compound & space group & functional & remark & formation energy [eV atom⁻¹] \\
\hline
WP$_4$ & C2/m, monoclinic & vdW-DF3-opt1 & - & -0.22 \\
In$_5$As$_4$Sb & I$\bar{4}$m2, tetragonal & WC & doubtful: it includes the strain energy of another functional's geometry & -0.18 \\
Pb$_2$SnCl$_6$ & R$\bar{3}$m, rhombohedral & rev-vdW-DF2 & - & -1.23 \\
Sc2N & R-3m & HSE06+D3(BJ) & - & -1.47 \\
InGaAl2AsPSb2 & P1 & SCAN+rVV10 & - & -0.27 \\
InAl2 & C2/m & DFT-PBEsol & - & 0.11 \\
ZrAgCu$_4$ & F$\bar{4}$3m, cubic & DFT-PBEsol & - & -0.18 \\
Ti$_3$NbCo$_4$Ni$_2$Al$_2$ & Cm, monoclinic & DFT-PBEsol & - & -0.42 \\
Ga4NP2Sb & P-4m2 & DFT (LDA) & - & -0.21 \\
LaCuSb & P$\bar{6}$m2, hexagonal & revTPSS & doubtful: it includes the strain energy of another functional's geometry & -0.79 \\
Ca$_2$RuZn$_6$ & P$\bar{3}$m1, trigonal & r2SCAN+rVV10+SOC & - & -0.21 \\
Hf$_2$ZrInC & P4/mmm, tetragonal & rev-vdW-DF2 & doubtful: it includes the strain energy of another functional's geometry & -0.56 \\